Simulation summary

* surface decomposition of CH3C(CH)O* to CH3C(C)O* + H* on the Al termination of RuAl(100): rev-vdW-DF2 modulus of the imaginary harmonic frequency of the transition structure on a rigid slab 851 cm⁻¹, net atomic Bader charges summed over the adsorbate in the transition state -2.64 e, ZPVE correction to the forward barrier height -0.17 eV
* zinc-blende InP [F-43m], Ni on In's site, in its lowest form at each charge: HSE06 (0/-1) acceptor level above the valence band 0.21 eV, pressure coefficient of the energy separation from the VBM up to the (0/-1) level 19 meV/GPa, ∂(E_CBM − ε(0/-1))/∂P 70 meV/GPa; vs lab value: InP (F-43m): defect level above the valence band 0.48 eV (for Ni, first acceptor, isolated substitutional, DLTS)